Compound	Symmetry	System	Theory	Remark	Result
gaseous VO(NH2)	-	name: amidooxovanadium	B2GP-PLYP-D3(BJ)//ωB97X-D3(BJ)	not checked against measurements	vertical ionization energy 8.36 eV; vertical electron affinity 1.07 eV; adiabatic electron affinity 1.18 eV; anion vertical detachment energy 1.20 eV
Si2ON2	Cmc21, no. 36	point defect Ni_Si	DD-RSH-CAM	-	distance from the Ni atom to its nearest neighbour, O (charge +2) 1.83 Å; displacement of the Ni atom from the lattice site (charge +2) 0.27 Å; distance from the Ni atom to its nearest neighbour, O (charge +1) 1.78 Å; displacement of the Ni atom from the lattice site (charge +1) 0.20 Å; distance from the Ni atom to its nearest neighbour, O (charge 0) 1.75 Å; displacement of the Ni atom from the lattice site (charge 0) 0.13 Å